Computed values

Sc4SiSe2S in Pmmm by OFR2 => density of states within about 0.4 eV of the Fermi level 0.418 states/eV per atom
Ti3NP in I4/mcm by PBEsol => lowest optical phonon at the zone centre (negative if imaginary) -61.19 cm⁻¹
TaMoCo in I4mm by HSE06 (remark: doubtful) => energy of formation -0.03 eV/atom
BaCu4As2 in R-3m, +1.6% biaxial strain in the (0001) plane by r²SCAN-L => density of states within about 0.2 eV of the Fermi level 0.198 states/eV per atom